Calculated properties

When Hf5ZrAlAs2 (space group Amm2) is calculated with DFT-r2SCAN, the average bond length from Hf to its 11 closest atoms is 3.053 angstrom.